Simulation summary

Ni6O7 (space group P-1)
functional: r2SCAN meta-GGA
remark: the magnetic order is undecided
net moment: 0.00 μB/atom

HfFeGe (space group P-62m, no. 189), double counting: fixed, kelvin: 600
functional: r2SCAN+DMFT at 600 K with a fixed double counting
magnetic ions' share of the states at the poorer edge of the gap by DMFT, taken as 0 if there is no gap or a wide band sets it: 0.00 %

H-type La2Si2O7 (space group P-1), neutral O vacancy
functional: r2SCAN meta-GGA
change of the net moment by a vacancy: 0.00 μB

Ge2Te3 (space group C2/m, no. 12)
functional: HSE06 hybrid DFT
computed band gap: 1.17 eV

Hf2Ir (space group Pnma, no. 62), no spin
functional: r2SCAN meta-GGA
volume: 19.9 Å³/atom

InVO4 (space group Cmcm)
functional: r2SCAN+U
shear modulus: 45 GPa
Young's modulus: 115 GPa

BaPdGa2Ge (space group I4mm, no. 107), (112)-oriented surface
functional: r2SCAN meta-GGA
remark: on the Ge side of (112), O next to Ba, H to Ge
barrier to splitting gaseous H2O in r2SCAN: 0.08 eV
barrier to splitting adsorbed H2O in r2SCAN: 0.92 eV
transition-state energy for splitting H2O in r2SCAN: 0.083 eV

SrPbBi2TiNb2O12 (space group I4mm, no. 107)
functional: r2SCAN+rVV10
density: 7.68 g/cm³
energy above competing phases: 18 meV/atom
cohesive energy: 5.83 eV/atom

BiHf15N8 (space group Imm2, no. 44)
functional: r2SCAN meta-GGA
net moment: 0.00 μB/atom

Sc2Tc (space group I4/mmm, no. 139), (001)-oriented surface
functional: r2SCAN meta-GGA
work function: 3.03 eV

Sc2Si2O7 (space group P-1, no. 2)
functional: r2SCAN meta-GGA
energy of formation: -3.37 eV/atom

Y2Ge (space group P-62m, no. 189), (0001)-oriented surface
functional: r2SCAN meta-GGA
remark: on the Y3Ge side of (0001), with the saddle 1.86 eV below the gas
barrier to splitting gaseous N2 in r2SCAN: 0.00 eV

BaV3O8 (space group P21/m, no. 11), (10-1)-oriented surface
functional: r2SCAN+U+rVV10
surface energy: 0.69 J/m2

SmTaO4 (space group C2/c), (010) surface
functional: HSE06, as a correction to r2SCAN
remark: 4f levels left out
electron affinity by HSE06: 2.67 eV
ionisation energy by HSE06: 8.35 eV

VSiO3 (space group C2/c), (110) surface
functional: r2SCAN meta-GGA
adsorption energy of whole H2 in r2SCAN: -0.47 eV

Zn7Be8IrS16 (space group P1, no. 1)
functional: r2SCAN meta-GGA
computed band gap: 0.74 eV

HfNF (space group R-3m, no. 166)
functional: HSE06 hybrid DFT
computed least direct gap: 3.88 eV
density: 7.78 g/cm³

II-Ni4Nb2O9, neutral O monovacancy (VO)
functional: r2SCAN+U+rVV10
change of the net moment by a vacancy: 0.00 μB

Ni2ZnGe2 (space group P-3m1, no. 164)
functional: r2SCAN meta-GGA
phonon-limited resistivity at 300 K: 11.0 μΩ cm

Sr8P5F (space group P1, no. 1)
functional: r2SCAN+rVV10
net moment: 0.00 μB/atom

YCoGa5 (space group P4/mmm, no. 123)
functional: r2SCAN meta-GGA
volume: 16.9 Å³/atom

Cs2HgIBr3 (space group P21/m, no. 11)
functional: HSEsol
energy of formation: -1.35 eV/atom

CuIn2AsTe2 (space group Cc, no. 9)
functional: r2SCAN+rVV10
density: 5.88 g/cm³
energy above competing phases: 15 meV/atom
cohesive energy: 3.24 eV/atom

Ti3Si (space group P63/mmc, no. 194)
functional: r2SCAN meta-GGA
density: 4.61 g/cm³
energy above competing phases: 59 meV/atom
cohesive energy: 5.14 eV/atom
states at Fermi level: 0.82 per eV per atom